## H$_2$O* → OH* + H* on Ru(0001) with 1.3 2,3-dimethylbutadiene molecules per nm² preadsorbed, 1.59 nm² cell, dmbd: 2,3-dimethylbutadiene
harmonic transition-state theory on optB88-vdW//rev-vdW-DF2 results
remark: the same calculation in rev-vdW-DF2 missed its lab check on clean surfaces' barriers; any barrier to entering the layer is left out
log10 of the reaction probability per collision from the gas (300 °C, if the layer doesn't block it): -3.2